Calculated properties

With RPBE//r2SCAN+rVV10, we obtain for the reaction H(g) → H(surface) on iridium (111) surface, bare before adsorption, with 15.7 × 10¹⁴ H atoms/cm² adsorbed (0.76 nm² surface cell) (remark: r2SCAN+rVV10 missed its lab check) a mean reaction energy (from zero up to this coverage) of -2.59 eV.
Calculations on two adjacent substitutional Cl atoms on S sites within the same S layer of suspended single-layer 2H-MoS2 with HSE06 (remark: such sites, shapes and spins missed their lab check) yield a net spin moment (charge +2) of 0.0 μB, a net spin moment (charge +1) of 1 μB and a net spin moment (charge 0) of 2 μB.
With r2SCAN+rVV10, we obtain for the reaction Ge-Ge + H2 → Ge-H + H-Ge of one molecule with one Ge-Ge bond in GeSe (amorphous) (at one 2.55 Å bond picked as typical, with the attacked Ge bonded to 2 Se and 2 Ge, and the leaving Ge to 3 Se and 1 Ge at angles of 105°, 115° and 132° to the bond, before the molecule comes) (remark: a learned potential made the glass) a Bader charge of the attacked Ge of 0.51 e and a Bader charge of the leaving Ge of 0.76 e.
Calculations on a silver-on-gallium substitution in gallium mononitride (charge +1, spin 3/2, about C3v symmetry, nucleus: Ga with 4 N at 1.93 to 1.96 Å, 3.24 Å from the atom with the most spin, mean of 3 alike) with HSE06 yield a quadrupole coupling eQVzz/h of ⁶⁹Ga of 11.9 MHz, a field-gradient asymmetry η of 0.39, a net spin on the atom (in its Voronoi cell) of -0.001 electrons, a net s spin on the atom (in its PAW sphere) of -0.004 electrons, a net p spin on the atom (in its PAW sphere) of -0.005 electrons and a net d spin on the atom (in its PAW sphere) of 0.008 electrons.
Calculations on near-interfacial V_O defect containing 2 added H atoms, a-HfO2 on a-SiO2 (0.8 Å into the a-SiO2 from interface 1) with HSE06 (remark: one site in one model; a nearby site is lower; a lower state of another sort isn't counted; the passivant doesn't stay bonded at the defect; an unsure charge correction; not checked against measurements) yield a binding energy (positive if bound) relative to 2 free H atoms (Fermi level at the VBM of amorphous HfO2) of 9.93 eV.
Calculations on a pair made of a magnesium-on-hafnium substitution and a tungsten-on-hafnium substitution in ordered Hf0.5Zr0.5O2 (space group Pc, No. 7) (polar orthorhombic phase, Hf and Zr in alternate (001) planes, charge +1, spin 1/2, about C1 symmetry, nucleus: Hf with 7 O at 2.02 to 2.28 Å, 2.28 Å from the atom with the most spin) with HSE06 yield a net spin on the atom (in its Voronoi cell) of -0.011 electrons, a net p spin on the atom (in its PAW sphere) of -0.001 electrons and a net d spin on the atom (in its PAW sphere) of -0.010 electrons.
Calculations on a regular Si-O bond near the interface of SiO2 on the polar faces of 4H-SiC (model 3) (0.2 Å into the amorphous SiO2 from interface 1, the Si face, (0001), of 4H-SiC against SiO2, total charge 0, reaction: Si-O + H2O → Si-OH + H-O) with r2SCAN (remark: one path at one site in one model; not checked against measurements) yield an energy of the initial state relative to the neutral site alone and H2O in the gas of -0.28 eV and an energy of the final state relative to the neutral site alone and H2O in the gas of -0.48 eV.
Calculations on an O atom (bonded to 3 In and 1 Zn; 3.13 Å from the defect) at an O vacancy with one H 3.3 Å away (charge -1; as H on metal; the missing O was bonded to 2 Ga and 1 Zn; the metals nearest to the vacant site are In at 1.5 Å, Ga at 1.8 Å, Zn at 2.1 Å, In at 3.2 Å and Ga at 3.3 Å) in amorphous In-Ga-Zn-O (In:Ga:Zn = 1:2:1) with HSE06 on r2SCAN geometries (remark: such values missed their lab check; a learned potential made the glass; metals trap two of the electrons, and in HSE06 such forms are almost never as stable as charge +1) yield a quadrupole coupling C_Q of ¹⁷O of 4.09 MHz.